| Formula | System | Method | Remark | C 1s binding energy (referenced to the vacuum level of the adsorbate-free surface, calibrated to one measured line) [eV] |
|---|---|---|---|---|
| dehydrated a-SiO2 surface carrying free OH groups (1.4 per nm²) alongside strained, exposed Si atoms | C atom (bonded to 3 H and Al; C-Al 1.95 Å) of intact adsorbed AlMe2(OiPr), at a coverage of 0.69/nm² | PBEsol ΔSCF on r2SCAN+rVV10 geometries | its lab check passed, but had no case like this; one small patch, and a learned potential made the glass; the surface is metastable, as it has a lower form; at best metastable, as a reacted form is lower | 289.64 |